Computed values

Within PBEsol, TaLuMg₂O₆ (R3, No. 146) is found to have a lowest optical phonon frequency at Γ (imaginary shown as negative) of 141.2 1/cm, an average high-frequency dielectric constant of 4.216, a n∞ (orientational average) of 2.053 and a linear birefringence (e-ray index minus o-ray index) of -0.029.
Within HSEsol, NiCN2 (Cmcm) is found to have a maximum local spin moment of 1.543 Bohr magnetons.
Ni₆HfGe₆ (P6/mmm, No. 191) ((0001)-plane biaxial strain: -0.75%) was studied in PBEsol+SOC, where its electronic DOS in a window of about ±0.4 eV centered on the Fermi energy equals 0.586 states/eV per atom.
Within r²SCAN, Cu2ZnGeSe4 (Pmn21) (-1.6% biaxial strain in the (100) plane) is found to have a cell parameter a of 7.957 angstrom, a lattice constant b of 6.725 angstrom, a c of 6.399 angstrom, a crystallographic density Dx of 5.636 g cm⁻³, an average nearest-neighbour interatomic distance of 2.382 angstrom and a shortest bond length from Cu to its first coordination sphere of 2.374 angstrom. In the lab, unstrained Cu2ZnGeSe4 (tetragonal) shows a density of 5.48 g/cm³.